Rh₂O₃(II), (010) slab, 5.2 Å thick film by PBEsol → E_vac − EF 5.61 eV
Ba2Sr6Ca (C2/m), (100) surface, 12.6 Å film by PBEsol → E_vac − EF 2.52 eV